formula, space group, case, theory, result, experiment
Ge7Si, P3m1, +2% biaxial strain in the (0001) plane, PET-MAD-S 1.6 (machine-learned potential), lowest optical phonon at the zone centre (negative if imaginary) 50.37 cm⁻¹, -
GaCaLiAs2, #156, -1.2% biaxial strain in the (0001) plane, DFT-PBE, lowest optical phonon at the zone centre (negative if imaginary) 90.17 cm⁻¹, -
cubic PbZrO3, Pm-3m, -, DFT-PBE, lowest optical phonon at the zone centre (negative if imaginary) -123.8 cm⁻¹; mean electronic relative permittivity 6.829; long-wavelength refractive index (mean over directions) 2.613; birefringence (extraordinary less ordinary index) 0.000, "PbZrO3 (Pbam): electronic permittivity = 4.8, refractive index = 2.16 (at 589 nm, least principal value)"
Al2GaAs3, #156, on the lattice of GaAl2P3, DFT-PBEsol, lowest optical phonon at the zone centre (negative if imaginary) 46.20 cm⁻¹, -